CaPtAl4 (110) surface in No. 63, 12.1 Å thick film | hybrid DFT (HSE06) | calculated E_g: 0.00 eV
LaScNi4 in No. 191 | DFT (r2SCAN) | calculated E_g: 0.00 eV
Cs2LiAgCl4 in No. 99 | M11 | calculated E_g: 8.96 eV
AcCuTeO6 (11-20) surface in No. 149, 10.4 Å thick film | HISS | calculated E_g: 2.25 eV